DFT results

Crystal	Space group	System	Theory	Remark	Electron effective mass m* [m_e]
Ga₅Al₃Se₅S₃	P3m1	at a pressure of 6 GPa	GLLB-SC	doubtful	0.54